DFT results

Q: What does r²SCAN+rVV10 give for a film of Cmc2₁ Ag₂GeS₃ (100) on Fm-3m PbF₂ (111)?
A: The separation work is 0.30 J m⁻², the shortest film–substrate distance is 2.66 Å and the potential step due to the interface dipole is 0.29 eV.